DFT results

crystal	space group	case	theory	remark	result
ordered HfS0.5Se1.5	P2/m, No. 10	2D sheet, 1 layer thick	DFT-r2SCAN	doubtful: it includes the strain energy of another functional's geometry	enthalpy of formation -1.60 eV per atom
Ti6FeIn2	P-62m, No. 189	neutral native Ti interstitial (Ti_{i}), 27-atom supercell, referenced to the pure elements	DFT-r2SCAN	-	energy of formation 2.48 eV
Heusler FeCo2Ga	-	-	DFT-HSE06	-	density of states within about 0.2 eV of the Fermi energy 0.559 states/eV per atom; spin polarization P close to the Fermi level -54.19 %; maximum local spin moment 3.166 Bohr magnetons
L12 TiIr3	-	Ag substituting for Ir (Ag_{Ir}), 1 in every 24 substituted	BEEF-vdW	-	density of states within about 0.4 eV of the Fermi energy 0.720 states/eV per atom
Sr2Pb	Pnma, No. 62	(010) face, 10.9 Å slab	HISS	doubtful: it includes the strain energy of another functional's geometry	surface energy per unit area 0.62 J/m2
Mg4ScRh5	P4/mmm, No. 123	Al substituting for Mg (Al_{Mg}) (next to 5 Mg, 8 Rh and 1 Sc), 1 in every 16 substituted	DFT-HSE06	-	density of states within about 0.4 eV of the Fermi energy 0.328 states/eV per atom
Ti3Ta3Ge4	C2, No. 5	As substituting for Ge (As_{Ge}) (site 2 of 3), 1 in every 12 substituted	DFT-r2SCAN	-	substitutional energy -0.23 eV
Zr2MoN3	C2/m, No. 12	(100) face, 5.7 Å slab	BEEF-vdW	-	density of states within about 0.2 eV of the Fermi energy 0.353 states/eV per atom
Hf5TiN6	P-6m2	Sn substituting for Ti, 1 in 4	DFT-r2SCAN	-	length of lattice vector a 3.123 Å; unit-cell edge length c 16.23 Å; average distance from the impurity site to the 6 nearest atoms 2.255 Å; relative change in mean atomic volume 1.213 %
Al2B5N7	Cm	Sn substituting for Al, 1 in 6	optB86b-vdW	doubtful: the cells may differ in a second way, such as a distortion that only some of them made, so their differences needn't come from the stated change	theoretical largest energy gap near the Fermi level 1.272 eV; theoretical electronic gap between occupied and empty levels 0.000 eV
CaNi4Ga8	C2/m, No. 12	Pt substituting for Ni (Pt_{Ni}), 1 in every 8 substituted	DFT (LDA)	-	density of states within about 0.4 eV of the Fermi energy 0.365 states/eV per atom
Ag2Te2S	C2/m, No. 12	-	DFT-r2SCAN	-	θD^el 131.2 K